Computed values

| formula | space group | case | theory | remark | result |
|---|---|---|---|---|---|
| tungsten disilicide (WSi2) | I4/mmm | Na impurity, rich limits from the elemental reference phases or the onset of spontaneous vacancy formation, neglecting secondary compound phases | RPBE on r2SCAN geometries | the same calculation in r2SCAN missed its lab check; may not be converged with the cell's size; this route is in doubt | W-rich equilibrium activation enthalpy of diffusion via V_Si, with its most stable site as the zero of energy 2.27 eV; equilibrium Ea for Si-vacancy-assisted diffusion from the ground-state site, Si-rich 2.87 eV |
| Pca2_1 ZrO2:Si with 6.25% Si on the cation sublattice and 1.56% uncompensated O vacancies on the O sublattice | - | zero external stress, single Zr30Si2O63 SQS cell, concerted ferroelectric switching via tetragonal geometry | r2SCAN+rVV10 | this method missed its lab check; the path passes a structure below both polar states; real films switch at far lower fields | intrinsic coercive field for forward switching, from the steepest slope of the energy path 29.5 MV/cm; intrinsic coercive field from the maximum slope of the switching path, backward 10.7 MV/cm |